InGaZnO4 [P2/m], vacancy of In next to a vacancy of O, with its cations ordered, on the In site with 6 O neighbours at a mean 2.19 Å and the O site with 3 In + 1 Zn neighbours at a mean 2.12 Å, net spin 1 μB at charge +2 and 2 μB at charge +1, in a metastable form at charge +1 / r2SCAN meta-GGA (remark: one charge is never the lowest (negative U); a lower electronic state was found; one charge would lose its carrier to a band; from an extrapolated curve; such barriers missed their lab check, and real ones can be far lower) / classical e⁻ capture barrier (CCD curve crossing, q_initial = +2) 0.25 eV / Marcus activation energy for electron capture by the defect in charge state +2 0.26 eV / Eb (Marcus), hole capture, q = +1 0.46 eV